DFT results

r2SCAN predicts that Ga3Al2SbAs4 (space group #8) has a density of 4.75 g/cm³, an energy above competing phases of 19 meV/atom and a cohesive energy of 3.43 eV/atom.
r2SCAN gives BiGeAsO6 (space group #149) an electronic permittivity by r2SCAN of 4.64.
r2SCAN gives LaCuSb2 (space group #129) a phonon-limited resistivity at 300 K along the best direction in r2SCAN of 29.02 μΩ cm, a ratio of the highest to the lowest resistivity by direction in r2SCAN of 11.67, a phonon-limited resistivity at 77 K by Ziman's formula in r2SCAN of 8.84 μΩ cm, a rise of the phonon-limited resistivity with temperature at 300 K in r2SCAN of 0.343 % per K, a Drude lifetime of the electrons at 300 K in r2SCAN of 5.2 fs and a plasma energy in r2SCAN of 4.76 eV.
r2SCAN+rVV10 predicts that Sr3OI3Cl (space group #11) has a density of 4.33 g/cm³, an energy above competing phases of 146 meV/atom and a cohesive energy of 4.10 eV/atom.